First-principles data

Within r2SCAN+rVV10, trigonal Ta2C(0001) deposited on hexagonal Tb(0001) is found to have a work of separation of 3.41 J/m², a shortest distance across of 3.01 Å and a contact potential of 1.69 eV. Within r2SCAN+rVV10 with HSE06 band edges, monoclinic ScAl3N4(010) [wurtzite (11-20)] grown on cubic CdS(110) is found to have a valence offset (film less substrate) of -0.42 eV and a conduction offset (film less substrate) of 2.51 eV.